DFT results

compound & symmetry & system & theory & result \\
\hline
LaZrAs & P4/nmm & - & PBEsol & mean atomic volume 23.9 A^3/atom \\
Pd2TeSe6(11-20) slab & P-31m & 10.1 Å thick layer & HSE06 & calculated Eg 0.62 eV \\